r²SCAN run on LuZnPO (space group R-3m), -2.4% uniaxial strain along [1-100] finished: calculated direct gap E_g,dir = 1.206 eV
PBE0 run on Sr2AuP (space group Fm-3m, cubic) finished: calculated direct gap E_g,dir = 1.859 eV